| Compound | Space group | Case | Method | Remark | Refractive index | Birefringence | lab value |
|---|---|---|---|---|---|---|---|
| rhombohedral Sr3Cr2O8 | R-3m, rhombohedral | - | PBEsol+U | of the electrons alone, at long wavelengths, on the crystal relaxed again in that, with a U of 2.8 eV on Cr | 2.35 | 0.131 | - |
| monoclinic NdPO4 | P2_1/c, monoclinic | - | revPBE | of the electrons alone, at long wavelengths | 1.86 | 0.0901 | refractive index 1.795 (monazite, at 589 nm, middle principal value, natural mineral) |
| hexagonal CaTa4O11 | P6_322, hexagonal | - | r²SCANh | of the electrons alone, at long wavelengths | 2.11 | 0.0578 | - |
| rhombohedral B4C | R-3m, rhombohedral | - | DFT-HSE06 | of the electrons alone, at long wavelengths | 2.69 | 0.253 | refractive index 3.19 (at 18500 nm) |
| corundum-type Mg4Ta2O9 | P-3c1, trigonal | - | r²SCAN0 | of the electrons alone, at long wavelengths | 1.83 | 0.0179 | - |
| zinc-blende CuCl | - | - | DFT-PBE | of the electrons alone, at long wavelengths | 2.29 | 0.000 | refractive index 1.93 (visible light) |
| tetragonal Bi2O2Se | I4/mmm, tetragonal | - | DFT-r2SCAN | of the electrons alone, at long wavelengths | 3.30 | 0.403 | - |
| trigonal Ca3Ga3TaSi2O14 | P321, trigonal | crystal structure from r2SCAN with D4 dispersion | DFT-r2SCAN | of the electrons alone, at long wavelengths | 1.81 | 0.0694 | - |
| Ba2TbNbO6 | I4/m | - | RPBE | of the electrons alone, at long wavelengths | 2.19 | 0.0165 | - |
| beta-Ga2O3 | - | single point on the r2SCAN geometry | r²SCAN with independent particles and HSE06's gap, at long wavelengths | - | 1.86 | 0.0240 | refractive index 1.93 |
| orthorhombic MgTe2O5 | Pbcn, orthorhombic | - | B3LYP | of the electrons alone, at long wavelengths | 1.95 | 0.0961 | - |
| cristobalite-type BPO4 | I-4, tetragonal | - | HSEsol | of the electrons alone, at long wavelengths | 1.57 | 0.00471 | refractive index 1.597 (high-cristobalite type, at 589 nm, mean index), size of the birefringence 0.0052 (at 1014 nm) |
| h-YInO3 | - | - | DFT-HSE06 | of the electrons alone, at long wavelengths | 1.95 | 0.0268 | - |
| tetragonal Sr2CuO2Cl2 | I4/mmm, tetragonal | at the r2SCAN-D3 optimized geometry | DFT-HSE06 | on the structure from r²SCAN+D3, of the electrons alone, at long wavelengths | 1.94 | 0.135 | - |
| chalcopyrite ZnSiP2 | I-42d, tetragonal | - | BLYP | of the electrons alone, at long wavelengths | 3.24 | 0.0221 | refractive index 3.06 (at 900 nm, in the basal plane, 300 K), size of the birefringence 0.007 (at 2066 nm, 300 K) |
| 6H-B phase of Ba3NiSb2O9 | - | - | revPBE+D3 | of the electrons alone, at long wavelengths | 2.42 | 0.0634 | - |
| rock-salt CaSe | Fm-3m | - | r²SCANh | of the electrons alone, at long wavelengths | 2.21 | 0.000 | refractive index 2.274 (B1, at 589 nm) |
| zircon-type ZrSiO4 | - | single point on the r2SCAN geometry | DFT-PBEsol | on the structure from r²SCAN, of the electrons alone, at long wavelengths | 2.05 | 0.0533 | refractive index 1.923 (zircon, white light), size of the birefringence 0.062 (zircon, at 589 nm, mean value, natural mineral) |
| BaGd2ZnO5 | Pnma | on the r2SCAN+D3 structure | DFT-HSE06 | on the structure from r²SCAN+D3, of the electrons alone, at long wavelengths | 2.03 | 0.0224 | - |
| layered perovskite Sr2Nb2O7 | Cmc2_1, orthorhombic | - | DFT-HSE06 | of the electrons alone, at long wavelengths | 2.02 | 0.103 | refractive index 2.17 (at 589 nm, greatest principal value) |
| X2-Y2SiO5 | C2/c | - | DFT-HSE06 | of the electrons alone, at long wavelengths | 1.77 | 0.0216 | refractive index 1.8 (monoclinic C, single crystal) |
| orthorhombic BiTaO4 | Pnna, orthorhombic | - | DFT (LDA) | of the electrons alone, at long wavelengths | 2.46 | 0.103 | - |
| KTaO3 | Pm-3m | - | B3LYP | of the electrons alone, at long wavelengths | 2.14 | 0.000 | refractive index 2.24 (cubic perovskite, at 633 nm, 298 K) |
| thenardite (Na2SO4) | - | - | DFT-PBE | of the electrons alone, at long wavelengths | 1.50 | 0.0152 | refractive index 1.477 (thenardite, at 589 nm), size of the birefringence 0.013 (thenardite) |